compound & symmetry & case & theory & remark & result \\
\hline
InAuZrCl$_{6}$ & P3m1 & - & SevenNet-l3i5 (machine-learned potential) & doubtful: it relaxed to a cell whose proportions differ from the given one's by over 8% & highest zone-centre vibration of the computed cell 314.4 cm⁻¹; energy of mixing from In2ZrCl6 and Au2ZrCl6 in the P-3m1 structure -5.571 meV/atom \\
Pt5Rh & P4/mmm & - & r²SCAN & - & resistivity times mean free path, ρλ (along c) 5.934 10⁻¹⁶ Ω m² \\
Sc$_{2}$SeS & R3m & - & GGA-PBEsol & - & energy of formation -1.89 eV per atom \\
Ni$_{3}$SbSn$_{2}$ & P6/mmm & - & SevenNet-l3i5 (machine-learned potential) & - & lowest optical phonon at the zone centre (negative if imaginary) -30.91 cm⁻¹ \\
Mo$_{3}$WO$_{12}$ & P1 & -1.5% biaxial strain in the (001) plane & HISS+SOC & - & calculated smallest direct gap 3.606 eV; energy relative to the unstrained cell 1.315 meV/atom; mean in-plane stress, positive in tension -1.088 GPa \\
Ge$_{2}$N$_{2}$O & Cmc2$_{1}$ & +1% uniaxial strain along [010] & HSE06 & - & calculated smallest direct gap 4.529 eV \\
RuNiMgGa & F$\bar{4}$3m & - & PBEsol+DMFT & - & largest lasting moment of a d shell in the paramagnet 0.095 μB; largest instantaneous moment of a d shell 1.366 μB; mass enhancement of the quasiparticles 1.262 \\
SrZnF5 & C2/c & - & GGA-PBEsol & - & volume 15.7 Å³ per atom \\
CaAuSi & P4/nmm & - & GAM & - & volume 21.7 Å³ per atom \\
MnZrO$_{3}$ & R$\bar{3}$ & - & PBEsol+DMFT & - & largest lasting moment of a d shell in the paramagnet 4.839 μB; largest instantaneous moment of a d shell 4.855 μB \\
Al$_{5}$Sb$_{3}$As$_{2}$ & Cm & - & HSE06 & - & volume 26.6 Å³ per atom \\
Sc$_{2}$In$_{2}$S & R$\bar{3}$m & - & r²SCAN & - & energy of formation -1.05 eV per atom \\